Calculated properties

| Compound | Symmetry | System | Functional | Remark | Result |
|---|---|---|---|---|---|
| MgZnMnF6 | P-31c | (10-11) surface, ending in F over F, Mn and Zn, from the bulk band edges | r²SCAN+U | - | electron affinity 2.73 eV |
| Ga12PtTb4 | #229 | (100)-oriented surface, PtGa8-terminated, with Ga beneath | r2SCAN | - | vacuum work function 4.16 eV |
| WY2O6 | #19 | neutral O vacancy (V_{O}), site 4a at 0.24 0.32 0.02, O-rich | r2SCAN | - | energy of formation 5.23 eV |
| Zr6ON | #148 | (0001)-oriented surface, terminated by a half-occupied layer of O, with 3 Zr beneath | r2SCAN | - | vacuum work function 4.09 eV |
| clinopyroxene MnCaSi2O6 | - | (11-1)-oriented surface, CaO-terminated, with Si beneath | r²SCAN+U | - | m_loc of the uppermost Mn sites 4.12 μ_B |
| NiTiSnSe3 | P21/m | - | r²SCAN+rVV10 | - | E_exf 26.5 meV/Å^2; E_exf per atom 82 meV atom⁻¹; monolayer DOS at EF 0.15 per eV per atom; single-layer band overlap 0.08 eV; single-layer work function Φ 4.50 eV |
| CaFe2O4-type La2BaO4 | - | - | r2SCAN | - | shortest La–O bond length 2.36 Å; shortest Ba–O bond length 2.80 Å |
| cubic NbN | - | W in dilute solid solution | r2SCAN | it replaces Nb; with a chemical potential of -0.69 eV for the replaced atom | ΔH_sol (elemental solute reference) 1.97 eV |
| α-Al2O3 | #167 | O-site N (N_{O}) | r²SCAN with HSE06 band edges | further charges may be stable | number of singly occupied orbitals in the +3 charge state 0.00; number of singly occupied orbitals in the +2 charge state 1; number of singly occupied orbitals in the 0 charge state 1; number of singly occupied orbitals in the -1 charge state 0.00 |
| IrSc2BiO8 | #65 | (010)-oriented surface, terminated by 2 O, with BiSc2IrO4 beneath | r2SCAN | - | O surface-atom displacement along the outward normal, referenced to the slab center 0.04 Å |
| Na2CrO4·4H2O | #14 | (010)-oriented surface, OH-terminated, with H beneath, from the bulk band edges | HSE06 | - | E_vac − E_VBM 8.08 eV |
| PbNiF6 | R-3 | (10-11) surface, ending in half a plane of Ni over F | r²SCAN+U | - | m_loc of the uppermost Ni sites 1.70 μ_B |
| Cu2InAlTe4 | I-4 | Mg on In's site, in the growth that favours it most | r²SCAN+rVV10 with HSE06 band edges | - | energy of defect formation with the Fermi level at the gap centre -0.10 eV |
| delafossite AgLuO2 | #166 | (01-12)-oriented surface, O-terminated, with LuAg beneath | r2SCAN | - | surface energy per unit area 0.84 J/m² |
| BaSn2O4H2 | #11 | self-trapped electron polaron | r²SCAN+rVV10 | no self-trapped carrier was found | polaron binding energy 0.00 eV |
| β-Si3N4 | #176 | Si-site Sb (Sb_{Si}) | r²SCAN with HSE06 band edges | - | number of singly occupied orbitals in the +1 charge state 0.00; number of singly occupied orbitals in the -1 charge state 0.00; number of singly occupied orbitals in the -2 charge state 1; number of singly occupied orbitals in the -3 charge state 0.00 |
| beta-Ga2O3 | C2/m | Be on Ga's site next to Hf on Ga's site | HSE06 | shallow levels aren't counted | q_max (most positive stable charge) 1 e; most negative stable charge state 0 e |
| monoclinic AlNbO4 | C2/m | O vacancy, site 4i at 0.37 0 0.81, in the growth that favours it most | r²SCAN with HSE06 band edges | - | energy of defect formation with the Fermi level at the gap centre -0.14 eV |
| Mg2ZnO3 | Cmc21 | interstitial O | HSE06 | - | trap level Et − Ev (0/+1) 0.53 eV; trap depth Ec − Et (0/+1) 3.77 eV; trap level Et − Ev (−2/0) 3.50 eV; trap depth Ec − Et (−2/0) 0.80 eV |
| Zn3TeS2 | #9 | S vacancy (V_{S}), site 4a at 0.4 0.26 0.64, in the growth that favours it most | r²SCAN with HSE06 band edges | - | energy of defect formation with the Fermi level at the gap centre 2.06 eV |
| Ga3AgAs2Se2 | #115 | As-site C (C_{As}), in the growth that favours it most | r²SCAN with HSE06 band edges | - | energy of defect formation with the Fermi level at the gap centre 2.03 eV |
| Ca2BaSi3O9 | #2 | (100)-oriented surface, O-terminated, with O and O beneath, from the bulk band edges | r2SCAN | - | electron affinity 0.70 eV |
| CsKZrS3 | C2/c | Zr vacancy | HSE06 | further charges may be stable | trap level Et − Ev (0/+2) 1.30 eV; trap depth Ec − Et (0/+2) 1.70 eV; trap level Et − Ev (−2/0) 2.05 eV; trap depth Ec − Et (−2/0) 0.95 eV |
| MnCu2AgSe4 | #121 | (101)-oriented surface, terminated by a half-occupied layer of Ag, with Se beneath | r2SCAN | - | Ag surface-atom displacement along the outward normal, referenced to the slab center -1.50 Å |
| ordered MgI0.5Br1.5 | #164 | - | r²SCAN+rVV10 | - | E_exf 11.0 meV/Å^2; E_exf per atom 48 meV atom⁻¹; IE (monolayer) 7.27 eV; electron affinity of an isolated layer 2.03 eV |
| calcium ferrite (Fe2CaO4) | - | (100)-oriented surface, Ca-terminated, with O beneath | r²SCAN+U | - | Ca surface-atom displacement along the outward normal, referenced to the slab center -0.28 Å |
| Zn5Cu2Ni | #139 | (101)-oriented surface, terminated by a half-occupied layer of Zn, with Zn and Cu beneath | r2SCAN | - | Zn surface-atom displacement along the outward normal, referenced to the slab center -0.23 Å |
| 4H-SiC | P63mc | S on C's site next to interstitial F | HSE06 | - | metastable trap level Et − Ev (+2/+3) 1.20 eV; metastable trap depth Ec − Et (+2/+3) 1.94 eV |
| CdCu2GeTe2Se2 | #42 | (111)-oriented surface, terminated by a half-occupied layer of Se, with Cu beneath | r²SCAN+rVV10 | - | vacuum work function 5.47 eV |
| GeSbTe3 | #11 | - | r²SCAN+rVV10 | - | E_exf 22.5 meV/Å^2; E_exf per atom 65 meV atom⁻¹; E_exf (lower-energy stacking) 23.1 meV/Å^2; monolayer DOS at EF 0.44 per eV per atom; single-layer work function Φ 5.00 eV |
| Ti3N | #167 | (0001)-oriented surface, N-terminated, with 3 Ti beneath | r2SCAN | - | vacuum work function 4.47 eV |
| PbFCl-type NdSeF | - | (101)-oriented surface, Nd-terminated, with F beneath, from the bulk band edges | r2SCAN | 4f levels left out | E_vac − E_VBM 4.91 eV |